Calculated properties

r2SCAN + transition-state theory with r2SCAN vibrations predicts that YSi (space group Cmcm) (stoichiometric crystal) (remark: this method missed its lab check on diffusion in compounds; a lower path may exist) has a local Arrhenius slope at 300 °C, as an activation energy, of the net-transport (not tracer) diffusivity of Y in the b direction of 4.70 eV, a log₁₀ of the b-axis Y diffusivity for net mass transport (not the tracer diffusivity) in cm²/s at 100 °C of -63.0, a log₁₀ of the b-axis Y diffusivity for net mass transport (not the tracer diffusivity) in cm²/s at 300 °C of -40.8, a log₁₀ of the b-axis Y diffusivity for net mass transport (not the tracer diffusivity) in cm²/s at 400 °C of -34.6, a pre-exponential factor of the net-transport (non-tracer) diffusion coefficient of Y along the b axis of 4 cm²/s and a b-axis diffusion activation volume of Y for net transport, not tracer diffusion of 1.51 atomic volumes.